DFT results

r²SCAN predicts that tetragonal double perovskite TaTbBa2O6 has a maximum directional lattice thermal conductivity at room temperature from the Boltzmann transport equation with r2SCAN of 1.91 W/(m·K), a κ-weighted median phonon MFP (r2SCAN, BTE, 300 K) of 1.7 nm, a lattice contribution to the thermal conductivity at room temperature (directional average, single isotope per element, r2SCAN + BTE) of 1.84 W/(m·K) and a four-phonon (4ph) share of scattering among the phonons responsible for heat transport at room temperature from the Peierls–Boltzmann equation in r2SCAN of 23 %.
r²SCAN gives tetragonal strontium thioaluminate in #97 (temperature: 300) a maximum directional lattice thermal conductivity at room temperature from the Boltzmann transport equation with r2SCAN of 8.31 W/(m·K), a lattice contribution to the thermal conductivity at room temperature (directional average, single isotope per element, r2SCAN + BTE) of 4.09 W/(m·K), a four-phonon (4ph) share of scattering among the phonons responsible for heat transport at room temperature from the Peierls–Boltzmann equation in r2SCAN of 11 % and a κ-weighted median phonon MFP (r2SCAN, BTE, 300 K) of 8.9 nm.
r²SCAN gives orthorhombic VCaLiO4 in #63 (temperature: 300) a maximum directional lattice thermal conductivity at room temperature from the Boltzmann transport equation with r2SCAN of 5.98 W/(m·K), a lattice contribution to the thermal conductivity at room temperature (directional average, single isotope per element, r2SCAN + BTE) of 5.38 W/(m·K), a four-phonon (4ph) share of scattering among the phonons responsible for heat transport at room temperature from the Peierls–Boltzmann equation in r2SCAN of 8 %, a κ-weighted median phonon MFP (r2SCAN, BTE, 300 K) of 20.5 nm, a BTE-calculated LTC along the a axis at room temperature using r2SCAN of 5.98 W/(m·K) and a component of the lattice thermal conductivity tensor along b at room temperature (DFT-r2SCAN, BTE) of 4.39 W/(m·K).
r²SCAN predicts that trigonal UGa2O6 in #162 (temperature: 300) has a maximum directional lattice thermal conductivity at room temperature from the Boltzmann transport equation with r2SCAN of 14.29 W/(m·K), a worst-direction phonon thermal conductivity kph at room temperature (Boltzmann transport, r2SCAN) of 12.76 W/(m·K), a κL,max/κL,min at room temperature (r2SCAN, BTE) of 1.12, a lattice contribution to the thermal conductivity at room temperature (directional average, single isotope per element, r2SCAN + BTE) of 13.30 W/(m·K), a mean fractional phonon linewidth at room temperature from r²SCAN Boltzmann transport calculations of 2.0 % and an off-diagonal share of the lattice thermal conductivity at room temperature from r2SCAN Boltzmann transport of 4 %.